MACE-MPA-0 (machine-learned potential) predicts that Ge3Si6Sn (Imm2) has a B_0 of 72 GPa.

PET-OMat-S (machine-learned potential) gives CoCuPt4Ru2 (P4/mmm) (-1% biaxial strain in the (001) plane) a total energy per atom referenced to zero strain of 3.025 meV per atom and an average in-plane stress (tensile positive) of -3.517 GPa.

DFT-LDA predicts that B2Ba2CoO6 (R-3m) (remark: doubtful: the average over energy may be far from the value at the Fermi level itself, and can even change the other way) has an electronic DOS in a window of about ±0.4 eV centered on the Fermi energy of 0.350 states/eV per atom.

Stillinger-Weber (force field) predicts that Hg3S2Se4Zn3 (P3m1) has a shear modulus (VRH average) of 25.84 GPa, an isotropic Young's modulus in the Voigt–Reuss–Hill (VRH) scheme of 68.50 GPa, an elastic constant C11 of 106.2 GPa, an elastic constant C12 of 50.39 GPa, an elastic constant C13 of 43.71 GPa and an elastic constant C33 of 101.2 GPa.

GGA-PBEsol predicts that MnNiAg6 (I4/mmm) (at 12 GPa) has a magnetic moment per atom of 0.0 μB/atom.

SevenNet-0 (machine-learned potential) gives Ge3PO4F3 (R3) (remark: doubtful: it includes the strain energy of another functional's geometry) a formation energy of -1.9 eV per atom.

GGA-PBEsol predicts that Mg4SSeTe2 (P1) (remark: doubtful) has a harmonic average of the effective mass of holes over crystal directions of 0.505 m_e.

HSE predicts that CeIrAl4Ga2 (P4/mmm) (at 1.5 GPa) has a calculated bandgap of 0.0 eV.

GGA-PBEsol gives Hf2TaW6 (C2/m) an electronic DOS in a window of about ±0.2 eV centered on the Fermi energy of 0.735 states/eV per atom, a shear modulus (VRH average) of 86.48 GPa, an isotropic Young's modulus in the Voigt–Reuss–Hill (VRH) scheme of 232.1 GPa, a ν_H of 0.342, a polycrystalline longitudinal elastic wave velocity v_l of 4.454 km s⁻¹ and an aggregate shear-wave velocity V_S of 2.184 km s⁻¹.

optB88-vdW gives Cd3OSn (Pm-3m) a formation energy of -0.3 eV per atom.

PET-OMat-S (machine-learned potential) gives AuScSe2 (R-3m) a formation energy of -0.8 eV per atom.

PET-OMAD-S+D3(BJ) (machine-learned potential) predicts that AlGa7Se5Te3 (P3m1) (at 8 GPa) has a cell volume per atom of 22 Å3/atom.